Simulation summary

amorphous indium gallium oxide with an atomic In:Ga ratio of 3:1, O atom (neighbours In at 1.99 Å (which has 4 O), In at 2.08 Å (6 O), In at 2.11 Å (4 O); 3.26 Å from the defect) at an O vacancy with one H 3.2 Å away (charge -1; as H on metal; the missing O was bonded to 4 In; the metals nearest to the vacant site are In at 1.8 Å, In at 1.8 Å, In at 2.4 Å, In at 3.8 Å and In at 3.8 Å)
functional: r2SCAN
remark: not checked against measurements; a learned potential made the glass; metals trap two of the electrons, and in HSE06 such forms are almost never as stable as charge +1; without the cell's charged background, about 0.2 eV higher per unit of positive charge; with the core hole its sign may differ
O 1s BE shift (initial state only) vs. mean O BE of the defect-free film: -0.73 eV
ΔEB(O 1s, initial state) with respect to the same site in the defect-free cell: -1.09 eV

amorphous indium zinc oxide with an atomic In:Zn ratio of 1:5, O atom (bonded to 5 Zn; to 4 Zn without the defect; 3.37 Å from the defect) at interstitial H (charge -1; as a hydroxyl; nearest metals Zn at 2.0 Å, Zn at 2.3 Å, Zn at 2.5 Å, Zn at 2.5 Å and Zn at 2.8 Å)
functional: r2SCAN
remark: not checked against measurements; a learned potential made the glass; it may ionize in a larger cell; metals trap two of the electrons, and in HSE06 such forms are almost never as stable as charge +1; without the cell's charged background, about 0.2 eV higher per unit of positive charge; with the core hole its sign may differ
O 1s BE shift (initial state only) vs. mean O BE of the defect-free film: 0.34 eV
ΔEB(O 1s, initial state) with respect to the same site in the defect-free cell: 0.47 eV

amorphous In-Ga-Zn-O (In:Ga:Zn = 3:1:1), O atom (bonded to 2 In and 1 Ga; 3.18 Å from the defect) at an O vacancy (charge +2; the missing O was bonded to 4 In; nearest metals In at 2.2 Å, In at 2.6 Å, In at 2.7 Å, In at 3.1 Å and In at 3.6 Å)
functional: r2SCAN
remark: not checked against measurements; a learned potential made the glass; without the cell's charged background, about 0.2 eV higher per unit of positive charge; with the core hole its sign may differ
O 1s BE shift (initial state only) vs. mean O BE of the defect-free film: -0.14 eV
ΔEB(O 1s, initial state) with respect to the same site in the defect-free cell: -0.17 eV

amorphous indium zinc oxide with an atomic In:Zn ratio of 1:3, O atom (bonded to 4 Zn; to 3 Zn without the defect; 3.25 Å from the defect) at an O vacancy holding two H (charge +2; as one H on metal and a hydroxyl; the missing O was bonded to 4 Zn; nearest metals Zn at 1.9 Å, Zn at 1.9 Å, Zn at 2.1 Å, Zn at 3.2 Å and Zn at 3.4 Å)
functional: r2SCAN
remark: not checked against measurements; a learned potential made the glass; without the cell's charged background, about 0.2 eV higher per unit of positive charge; with the core hole its sign may differ
O 1s BE shift (initial state only) vs. mean O BE of the defect-free film: -0.16 eV
ΔEB(O 1s, initial state) with respect to the same site in the defect-free cell: 0.67 eV

amorphous In-Ga-Zn-O (In:Ga:Zn = 10:1:1), O atom (bonded to 4 In; 3.05 Å from the defect) at interstitial H (charge +1; as a hydroxyl; nearest metals In at 2.7 Å, In at 2.7 Å, In at 2.7 Å, In at 3.2 Å and In at 3.2 Å)
functional: r2SCAN
remark: not checked against measurements; a learned potential made the glass; the structure isn't a minimum in HSE06; without the cell's charged background, about 0.2 eV higher per unit of positive charge; with the core hole its sign may differ
O 1s BE shift (initial state only) vs. mean O BE of the defect-free film: 0.20 eV
ΔEB(O 1s, initial state) with respect to the same site in the defect-free cell: 0.25 eV

amorphous gallium zinc oxide with an atomic Ga:Zn ratio of 1:1, O atom (bonded to 2 Ga and 1 Zn; 3.02 Å from the defect) at an O vacancy with one H 2.2 Å away (charge -1; as H on metal; the missing O was bonded to 2 Ga and 2 Zn; the metals nearest to the vacant site are Ga at 1.4 Å, Ga at 1.6 Å, Zn at 2.1 Å, Zn at 2.6 Å and Zn at 2.7 Å)
functional: r2SCAN
remark: not checked against measurements; a learned potential made the glass; metals trap two of the electrons; without the cell's charged background, about 0.2 eV higher per unit of positive charge; with the core hole its sign may differ
O 1s BE shift (initial state only) vs. mean O BE of the defect-free film: -0.39 eV
ΔEB(O 1s, initial state) with respect to the same site in the defect-free cell: -0.40 eV

amorphous Ga2O3, O atom (bonded to 3 Ga; 3.61 Å from the defect) at interstitial H (charge +1; as a hydroxyl; nearest metals Ga at 2.4 Å, Ga at 2.7 Å, Ga at 3.1 Å, Ga at 3.3 Å and Ga at 3.3 Å)
functional: r2SCAN
remark: not checked against measurements; a learned potential made the glass; without the cell's charged background, about 0.2 eV higher per unit of positive charge; with the core hole its sign may differ
O 1s BE shift (initial state only) vs. mean O BE of the defect-free film: 0.59 eV
ΔEB(O 1s, initial state) with respect to the same site in the defect-free cell: 0.20 eV

amorphous In-Ga-Zn-O (In:Ga:Zn = 1:3:2), O atom (bonded to 1 In, 1 Ga and 2 Zn; 2.87 Å from the defect) at an O vacancy holding one H (charge +1; as H on metal; the missing O was bonded to 2 Ga and 2 Zn; nearest metals Zn at 1.7 Å, Ga at 1.9 Å, Ga at 2.3 Å, Zn at 2.4 Å and Ga at 3.4 Å)
functional: r2SCAN
remark: not checked against measurements; a learned potential made the glass; without the cell's charged background, about 0.2 eV higher per unit of positive charge; with the core hole its sign may differ
O 1s BE shift (initial state only) vs. mean O BE of the defect-free film: 0.69 eV
ΔEB(O 1s, initial state) with respect to the same site in the defect-free cell: 0.12 eV